Computed values

CoNi2Pd [P2/m] by SevenNet-l3i5 (machine-learned potential) (remark: without LO-TO splitting) → top zone-centre optical mode 299 cm-1